DFT results

## KLaS2 in R-3m
r²SCAN+rVV10 results
formation energy: -2.2 eV/atom